DFT results

Formula, Space group, Case, Method, Remark, Result
L12 TiPt3, "Pm-3m, no. 221", (111) facet, r2SCAN, -, adsorption energy of whole H2O in r2SCAN -0.95 eV
Ba2AuScO4, "P4/mmm, no. 123", -, r2SCAN, -, bulk modulus 97 GPa
Ba3MgO, "Pm-3m, no. 221", (310) facet, r2SCAN+rVV10, -, surface energy 0.51 J/m²
ScSnO2, "R-3m, no. 166", -, r2SCAN+rVV10, -, energy of formation -2.70 eV per atom
Li2BaSnTe4, I-42m, -, HSE06, -, theoretical least direct gap 1.22 eV
Zn3V2TeO10, "P21/c, no. 14", -, r2SCAN, -, energy of formation -1.97 eV per atom
Sc3Rh2In3, "P-62m, no. 189", -, r2SCAN, -, elongation of the equilibrium shape 1; flatness of the equilibrium shape 1.05; share of the equilibrium shape on its main form of face 58 %; mean surface energy of the equilibrium shape 1.22 J/m²; formation energy of a 5 nm particle -0.567 eV per atom; sphericity of the equilibrium shape 0.95
ZrWMo, "Imma, no. 74", -, r2SCAN, -, density 11.19 g/cm³; energy above competing phases 4 meV/atom; cohesive energy 6.55 eV/atom; states at Fermi level 0.46 per eV per atom
YRhO3, Pnma, "neutral O vacancy, O-rich", HSE06, -, defect formation energy 3.84 eV
Y2SiTe, "R-3m, no. 166", (10-14) facet, r2SCAN, "on (10−14), C next to Y, H to Si and Y", barrier to splitting adsorbed CH4 in r2SCAN 1.24 eV; barrier to splitting gaseous CH4 in r2SCAN 1.056 eV; energy of CH4's fragments side by side in r2SCAN 0.73 eV; transition-state energy for splitting CH4 in r2SCAN 1.06 eV
Au2SnSe3, "Cc, no. 9", (021) facet, r2SCAN+rVV10, may be polar, surface energy 0.42 J/m²
Li3Ag3Sn, "P63/m, no. 176", (10-10) facet, r2SCAN+rVV10, -, work function 3.68 eV
Ca5Si2N6, "C2/m, no. 12", -, a search for surface states (r2SCAN), -, theoretical gap at the face 1.62 eV
Al2HfO5, "Cmcm, no. 63", As_i, "r2SCAN, against HSE06's band edges", -, "defect's donor level, below the conduction-band bottom 2.54 eV; defect's acceptor level, above the valence-band top 4.28 eV; defect's deepest level, from the nearer band edge 3.22 eV"
Pt9Ag17Ge, R3m, (0001) surface, r2SCAN, -, surface energy 0.99 J/m²
In2O3, "Pnma, no. 62", -, a search for surface states (r2SCAN), the crystal distorts in a learned potential, theoretical semilocal surface band gap 0.90 eV